DFT results

We ran DFT (LDA) on Ba₂Cd₂Au₄ZnCu [C222] (in the Ba₂Cd₂Au₄ZnAg lattice) and found that its theoretical band gap is 0.00 eV.